DFT results

ωB97M-V/SMD//B3LYP-D4 gives the intermediate in the aqueous cleavage of the Si-Br bond of Si(SiH3)3-Br (a cluster model of silicon after a halogen's etch) by F⁻ (1 further explicit water, etchant at 1 mol/L, associative path; at this point: adduct) a Wiberg bond index (WBI) for the Si-Br bond to the departing group of 0.23, an IAO atomic charge at the Si centre of 0.46 e, a leaving Br atom charge (IAO) of -0.71 e and a Wiberg bond index (WBI) for the new Si-F bond of 0.48.

HSE06 on r2SCAN geometries predicts that an O atom (neighbours Ga at 1.89 Å (which has 4 O), Ga at 1.90 Å (4 O), Ga at 2.02 Å (4 O); 1.98 Å from the defect) at an O vacancy (charge 0; the missing O was bonded to 3 Ga; nearest metals Ga at 1.5 Å, Ga at 1.7 Å, Ga at 1.9 Å, Ga at 3.6 Å and Ga at 3.6 Å) in amorphous In-Ga oxide (In:Ga = 1:5) (remark: such values missed their lab check; a learned potential made the glass) has a ¹⁷O C_Q of 4.82 MHz and a quadrupole asymmetry parameter η of 0.61.

PBEsol on r2SCAN geometries gives Ir(N) in titanium(III) nitride (space group Fm3̄m) (remark: not checked against measurements) an Ir impurity formation energy, referenced to bulk Ir and N₂ of 7.97 eV.

r²SCAN gives an O atom (bonded to 2 In and 1 Ga; 1.56 Å from the defect) at interstitial H (charge -1; as a hydroxyl; nearest metals Ga at 2.7 Å, Ga at 2.7 Å, In at 2.8 Å, In at 2.8 Å and Ga at 3.2 Å) in amorphous indium gallium oxide with an atomic In:Ga ratio of 3:1 (remark: not checked against measurements; a learned potential made the glass; metals trap two of the electrons, and in HSE06 such forms are almost never as stable as charge +1; includes a lasting rearrangement of the glass; without the cell's charged background, about 0.2 eV higher per unit of positive charge; with the core hole its sign may differ) an initial-state O 1s core-level shift (CLS) from the mean O binding energy in the defect-free film of 0.35 eV and an initial-state oxygen 1s core-electron binding energy minus that of the same atom without the defect of 0.30 eV.

r2SCAN on r2SCAN+rVV10 geometries predicts that a Si atom (bonded to 3 O and C) of intact adsorbed SiMe(OMe)3 on adsorbate-free Cu(111) (adsorbate coverage of 1.14 per nm²) has a ground-state partial charge on Si from Bader analysis of 3.09 e.

DD-PBE0 on HSE06 geometries predicts that Mo on Si's site in 4H-SiC (space group P63mc) (4H polytype, charge -1, spin 3/2, on the quasi-cubic site of Si, about Cs symmetry, nucleus: Si with 4 C at 1.83 to 1.89 Å, 3.12 Å from the atom with the most spin, mean of 2 alike) (remark: the isotropic part lacks core polarization) has an isotropic ²⁹Si hyperfine parameter A_iso of -13.4 MHz and an anisotropic ²⁹Si hyperfine constant b (A∥ = a + 2b) of -0.89 MHz.

HSE06-D3(BJ)//r2SCAN+rVV10 with a ωB97M-V cluster correction gives the etch step (*Si)GeF3 + HF(g) → *SiH + GeF4(g) (HF breaking the last Ge-Si back bond; once the site has reacted with 2 HF) on H-covered Si₀.₅Ge₀.₅(100) surface (2×1, 1 H on each dimer atom) (at the germanium atom originally bound to fluorine at 1.73, 1.75 and 1.75 Å and to silicon at 2.39 Å, with the 2.39 Å bond being cleaved, 1.22 nm² slab model) (remark: r2SCAN+rVV10 missed its lab check on barriers; one random arrangement of the alloy) a barrier height ΔE‡ above the adsorbed pre-reaction complex of 2.37 eV and an energy of the transition state with respect to the infinitely separated reactants of 2.01 eV.

r2SCAN+rVV10 gives wurtzite AlN with Mg on 25% of the cation sites and Sn on 25% of the cation sites (stress-free, one quasi-random Al24Mg12Sn12N48 cell, lowest unconstrained path found for polarization reversal in 48 formula units) a transition-state volume per cation of 24.45 Å^3, a (c/a)_TS of 1.607 and a calculated band gap (at the transition state) of 0.86 eV.

r²SCAN gives an O atom (bonded to 1 In and 2 Ga; 3.46 Å from the defect) at interstitial H (charge +1; as a hydroxyl; nearest metals Zn at 2.3 Å, Zn at 2.5 Å, Ga at 2.7 Å, Ga at 3.0 Å and In at 3.0 Å) in melt-quenched amorphous InGaZnO₄ (quench rate 270 K/ps) (remark: not checked against measurements; a learned potential made the glass; without the cell's charged background, about 0.2 eV higher per unit of positive charge; with the core hole its sign may differ) an initial-state O 1s core-level shift (CLS) from the mean O binding energy in the defect-free film of 0.36 eV and an initial-state oxygen 1s core-electron binding energy minus that of the same atom without the defect of 0.41 eV.

r²SCAN predicts that elemental ruthenium (space group Fm3̄m) (fully relaxed (111)[112̄] shear deformation) has a min. phonon freq. (7% shear strain, small-supercell q-points, excl. Γ acoustic modes, imaginary if < 0) of 2.27 THz.

r2SCAN+rVV10 gives a surface O atom (bonded to H and Si, and to Mo of the adsorbate; donating an H bond to O; 0.3 Å below the adsorbate-free surface's top heavy atom) beside intact adsorbed MoCl5 on α-cristobalite SiO2(101) with 4.9 single silanols per nm² (coverage 0.61 per nm²) a r(O-H) of 0.98 Å, a r(O-Si) of 1.68 Å, a r(O_surf–Mo_ads) of 2.28 Å and a H···O distance as donor D in D–H···O of 2.13 Å.

HSE06 on r2SCAN geometries predicts that α-Ga₂O₃ (R-3c) doped with Sn on 3.12% of the Ga sites (1.3×10²¹ cm⁻³) (regularly spaced neutral dopants, constrained to the pristine r2SCAN cell, no SO coupling) (remark: not checked against measurements) has an impurity scattering potential for electrons (rms matrix element times cell volume) at q = 0.70 Å⁻¹ and 1.31 eV from the conduction band edge of 94 eV Å³.

r2SCAN with HSE06 band edges predicts that Sn(Se) in ordered ZnSe₀.₂₅S₀.₇₅ (space group P4̄3m) (ordered alloy) (remark: a further charge may be stable) has a most positive stable charge state of 4 e and a lowest thermodynamically stable charge state of -2 e.

r²SCAN gives Zr(Sc) in AlSc (space group Pm3̄m) (chemical-potential range limited by precipitation of the pure elements or by vacancies forming spontaneously, without other compounds as competing phases) (remark: not checked against measurements) a heat of solution of bulk zirconium at the Sc-rich limit of 0.25 eV and a heat of solution of bulk zirconium at the Al-rich limit of -0.74 eV.

RPBE at r2SCAN's lattice gives a nearest-neighbor N(O)–Hᵢ pair in rutile tin(IV) oxide (charge 0, Cs symmetry, local vibrational mode: the 2nd highest of 4, a bend or wag of H across its bond to N) a harmonic vibrational frequency of 1196 cm^-1.

r2SCAN ΔSCF on r2SCAN+rVV10 geometries predicts that an O atom (bonded to H and C, and to Hf of the surface; donating an H bond to O) of intact adsorbed iPrOH on hydroxylated monoclinic HfO₂(001) surface (7.6 bridging OH/nm²) (adsorbate coverage of 0.95 per nm²) (remark: not checked against measurements) has a ΔEB O 1s vs. gas-phase iPrOH O bonded to H and C of -0.16 eV, an initial-state part of the O 1s shift (relative to O bonded to H and C in gaseous iPrOH) of 1.74 eV and a final-state (screening) part of the O 1s shift (relative to O bonded to H and C in gaseous iPrOH) of -1.90 eV.

r2SCAN + harmonic transition-state theory gives a Si3≡C• dangling bond near the SiO₂/4H-SiC polar-face interfaces, model 3 (0.8 Å into the 4H-SiC from interface 2, the C face, (000-1), of 4H-SiC against SiO2, total charge 0, reaction: C-H → bare C + H on a nearby anion) (remark: one path at one site in one model; only H's modes are counted, with one too many at the saddle; no tunnelling; the same calculation in HSE06 missed its lab check) a forward H/D kinetic isotope effect at 125 °C of 0.9 and a forward H/D kinetic isotope effect at 400 °C of 0.9.

DD-r2SCAN + one-dimensional multiphonon theory with HSE06 coupling predicts that Cr(Ti) in anatase (titanium(IV) oxide) (net magnetization 1 μB (q = +1), 2 μB (q = 0)) (remark: the host also self-traps holes; such values missed their lab check badly, and real capture can be far faster) has a hole capture cross-section σp at 300 K via direct multiphonon emission, defect charge q = 0 before capture of 2.2e-16 cm².

rev-vdW-DF2 predicts that the reaction SiH2Cl2* → SiH2Cl* + Cl* on Ru/Si-terminated CsCl-type RuSi(110) precovered with 2.1 tmm per nm² (0.97 nm² cell, tmm: trimethylenemethane) (remark: the barrier may be far too high, as the path may not begin at the reactant's lowest pose) has a length of the breaking Si-Cl bond in the transition state of 2.77 Å, an imaginary frequency of the transition state (magnitude, rigid slab) of 10 cm^-1, a q_ads(TS), net Bader charge of -0.34 e and a ZPE difference between transition state and initial state of 0.02 eV.

r²SCAN gives an added Ti atom in a-Si₃N₄ (net charge +4, mean of per-cell minimum-energy sites) (remark: this method missed its lab check; a learned potential made the glass; the guest binds to a flaw of the glass in some cells) a nearest-neighbor distance of Ti of 1.88 Å.

RPBE gives O on Se's site next to a vacancy of Se in 2H-WSe2 (space group P63/mmc) (2H polytype, at the measured lattice, charge 0, C3v symmetry, local vibrational mode: the 2nd highest of 2, 2-fold degenerate) a harmonic vibrational frequency of 476 cm^-1.

transition-state theory on PBEsol with r2SCAN+rVV10's prefactor predicts that a single palladium atom on the (100) face of platinum (remark: the same calculation in r2SCAN+rVV10 missed its lab check on barriers; the prefactor is assumed, and may be tenfold off) has an exchange rate per path with a surface atom at 25 °C of 0.22 s⁻¹, an exchange rate per path with a surface atom at 100 °C of 92 s⁻¹, an exchange rate per path with a surface atom at 250 °C of 92000 s⁻¹ and an exchange rate per path with a surface atom at 400 °C of 4.2e+06 s⁻¹.

RPBE on r2SCAN geometries predicts that Ni migration by the vacancy mechanism in Mo3Al (space group Pm-3n) (on Mo's site, paired with a vacancy of Mo, rich limits set by the pure elements or spontaneous vacancies, ignoring other compounds) (remark: the same calculation in r2SCAN missed its lab check; an upper bound; diffusion in real samples may be far faster) has a Mo-rich activation energy for diffusion via equilibrium vacancies of 5.29 eV and an Al-rich activation energy for diffusion via equilibrium vacancies of 4.98 eV.

HSE gives a Si vacancy with added H near the interface of amorphous SiO₂ on amorphous InGaZnO₄ (in the amorphous SiO₂, 1.8 Å away from interface 1) (remark: one site in one model; shallow levels aren't counted; the passivant doesn't stay bonded at the defect; the defect moves or rebonds away from this site; includes a wider rearrangement of the stack; its depth differs with its charge) a stable defect charge at EF − EV = 0, with EV that of a-InGaZnO₄ of 3 e and a q at EF = E_CBM of amorphous InGaZnO₄ of -3 e.